CuGeF<sub>4</sub> in C2/c, monoclinic, at 3 GPa | optB86b-vdW | maximum site-projected spin moment: 0.683 Bohr magnetons
V<sub>2</sub>In in Cmcm, orthorhombic | PET-MAD-S 1.6 (machine-learned potential) | atomic volume: 15.8 Å³/atom
Mn<sub>2</sub>CoGe in P4/mmm, tetragonal, -1.5% biaxial strain in the (001) plane | PBEsol+SOC | density of states N(E) averaged over approximately E<sub>F</sub> ± 0.2 eV: 0.910 states/eV per atom | maximum site-projected spin moment: 2.140 Bohr magnetons | magnitude of the largest atomic orbital magnetic moment: 0.045 Bohr magnetons
HfZrAg in P4/nmm, tetragonal | PET-MAD-S 1.6 (machine-learned potential) (remark: without LO-TO splitting) | highest phonon wavenumber at q = 0 (without LO–TO splitting): 194 cm^-1